Nb2W2Se7Te [Cm, #8], +1.5% biaxial strain in the (100) plane | PBE+D3(BJ) (remark: doubtful) | D(E) averaged from about 0.4 eV below to about 0.4 eV above E_F: 0.456 states/eV per atom
Pd4Au3Ag2In3 [P-3m1], at 12 GPa | DFT (PBEsol) | D(E) averaged from about 0.4 eV below to about 0.4 eV above E_F: 0.313 states/eV per atom
SrLa2Sn3O9 [P-3m1, #164] | RPBE | D(E) averaged from about 0.4 eV below to about 0.4 eV above E_F: 0.441 states/eV per atom
TiPt3Se4Te4 [P3m1, #156] | DFT (r2SCAN) | D(E) averaged from about 0.4 eV below to about 0.4 eV above E_F: 0.305 states/eV per atom
cubic palladium diselenide, +0.75% biaxial strain in the (110) plane | DFT (LDA) | D(E) averaged from about 0.4 eV below to about 0.4 eV above E_F: 0.581 states/eV per atom | strain energy per atom: 0.675 meV per atom | mean in-plane stress (negative in compression): 0.880 GPa
VMoSe4 [P21/m], on the lattice of WMoSe4 | PBE+D3(BJ) | D(E) averaged from about 0.4 eV below to about 0.4 eV above E_F: 0.454 states/eV per atom | spin polarisation in the vicinity of the Fermi level: 11.16 % | largest local spin magnetic moment μ_spin: 0.781 Bohr magnetons
W2MoN3 [R32], R32 order with 58% unlike pairs | DFT (PBE) | D(E) averaged from about 0.4 eV below to about 0.4 eV above E_F: 0.528 states/eV per atom
GeInGa3Te7 [P3m1, #156], on the lattice of GeBiGa3Te7 | r²SCAN+rVV10 | D(E) averaged from about 0.4 eV below to about 0.4 eV above E_F: 0.353 states/eV per atom
Ti2NbVO8 [Cmm2, #35] | DFT (r2SCAN) | D(E) averaged from about 0.4 eV below to about 0.4 eV above E_F: 0.317 states/eV per atom | spin polarisation in the vicinity of the Fermi level: 85.96 % | largest local spin magnetic moment μ_spin: 1.584 Bohr magnetons
Ta3AlC2 MAX phase, +3.6% biaxial strain in the (0001) plane, other dimensions held | DFT (PBE) | D(E) averaged from about 0.4 eV below to about 0.4 eV above E_F: 0.299 states/eV per atom
VPt2Si3 [Pmc2_1, #26], +2% biaxial strain in the (001) plane | DFT (r2SCAN) | D(E) averaged from about 0.4 eV below to about 0.4 eV above E_F: 0.328 states/eV per atom | strain energy per atom: 12.69 meV per atom | mean in-plane stress (negative in compression): 6.848 GPa
ZnCuO2 [P4mm, #99] | rev-vdW-DF2 (remark: doubtful) | D(E) averaged from about 0.4 eV below to about 0.4 eV above E_F: 0.301 states/eV per atom
MnZn3 [P4/mmm, #123], +1.6% biaxial strain in the (001) plane, other dimensions held | DFT (PBE) | D(E) averaged from about 0.4 eV below to about 0.4 eV above E_F: 0.432 states/eV per atom | largest local spin magnetic moment μ_spin: 2.916 Bohr magnetons | strain energy per atom: 3.414 meV per atom | mean in-plane stress (negative in compression): 2.926 GPa [expt.: unstrained MnZn3 (α): ordered moment 2.5 μB (for Mn, neutron diffraction)]
Zr2CN [Pmmn, #59] | SCAN | D(E) averaged from about 0.4 eV below to about 0.4 eV above E_F: 0.365 states/eV per atom
Mo5B2Si (T2), at 5 GPa | DFT (PBEsol) | D(E) averaged from about 0.4 eV below to about 0.4 eV above E_F: 0.610 states/eV per atom
Cu2SSe [P3m1, #156], at 5 GPa | DFT (PBE) | D(E) averaged from about 0.4 eV below to about 0.4 eV above E_F: 0.318 states/eV per atom
LuBa2Cu3O6 [P4/mmm, #123], -0.8% biaxial strain in the (001) plane | DFT (r2SCAN) (remark: doubtful: the average over energy may be far from the value at the Fermi level itself, and can even change the other way) | D(E) averaged from about 0.4 eV below to about 0.4 eV above E_F: 0.324 states/eV per atom
Ge3Sb2Se3Te3 [C2/m], +0.8% biaxial strain in the (001) plane | DFT (PBEsol) | D(E) averaged from about 0.4 eV below to about 0.4 eV above E_F: 0.273 states/eV per atom | strain energy per atom: 1.071 meV per atom | mean in-plane stress (negative in compression): 0.848 GPa
CoNiAl2 [Pm, #6] | DFT (PBE) | D(E) averaged from about 0.4 eV below to about 0.4 eV above E_F: 0.545 states/eV per atom | spin polarisation in the vicinity of the Fermi level: 3.00 % | largest local spin magnetic moment μ_spin: 0.476 Bohr magnetons | configurational energy (P2/m ordering taken as zero): 2.325 meV per atom
FeSb3 [Im-3] | DFT (PBE) | D(E) averaged from about 0.4 eV below to about 0.4 eV above E_F: 0.736 states/eV per atom | spin polarisation in the vicinity of the Fermi level: -68.87 % | largest local spin magnetic moment μ_spin: 1.006 Bohr magnetons
WS2 (tungsten(IV) sulfide) [Fd-3m, #227] | WC | D(E) averaged from about 0.4 eV below to about 0.4 eV above E_F: 0.473 states/eV per atom
In3Au2AlSb6 [C222, #21], on the lattice of In3Ga2AlSb6 | DFT (PBEsol) | D(E) averaged from about 0.4 eV below to about 0.4 eV above E_F: 0.473 states/eV per atom
Sn4GePb7 [Cm] | DFT (r2SCAN) | D(E) averaged from about 0.4 eV below to about 0.4 eV above E_F: 0.219 states/eV per atom
Hf2GeSiTe8 [Pmmm, #47] | DFT (PBE) | D(E) averaged from about 0.4 eV below to about 0.4 eV above E_F: 0.618 states/eV per atom
NbRu4MoC6 [P-6m2], +3% uniaxial strain along [0001] | DFT (PBE) | D(E) averaged from about 0.4 eV below to about 0.4 eV above E_F: 0.537 states/eV per atom
Ta2V3Si [P6_3/mmc, #194] | LAK | D(E) averaged from about 0.4 eV below to about 0.4 eV above E_F: 0.966 states/eV per atom
WTi3O8 [P2/m, #10], +1.5% shear strain between [010] and [001] | DFT (PBEsol) (remark: doubtful) | D(E) averaged from about 0.4 eV below to about 0.4 eV above E_F: 0.401 states/eV per atom
LaIBr [P63mc] | optB88-vdW (remark: doubtful) | D(E) averaged from about 0.4 eV below to about 0.4 eV above E_F: 0.851 states/eV per atom
Fe3Co2Ni7 [Pmmm, #47] | DFT (PBEsol) | D(E) averaged from about 0.4 eV below to about 0.4 eV above E_F: 0.810 states/eV per atom | spin polarisation in the vicinity of the Fermi level: -57.23 % | largest local spin magnetic moment μ_spin: 2.827 Bohr magnetons
PtGe2 (platinum digermanide) [Pnnm, #58] | DFT (PBE) | D(E) averaged from about 0.4 eV below to about 0.4 eV above E_F: 0.352 states/eV per atom
FePd2Pt [Fmmm], spins alternating (010) planes | DFT (PBE) | D(E) averaged from about 0.4 eV below to about 0.4 eV above E_F: 1.064 states/eV per atom | largest local spin magnetic moment μ_spin: 3.185 Bohr magnetons | ΔE relative to the FM-initialized calculation: 105.6 meV per Fe atom
AuAg9In2 [Cmmm, #65], at 3 GPa | DFT (LDA) | D(E) averaged from about 0.4 eV below to about 0.4 eV above E_F: 0.284 states/eV per atom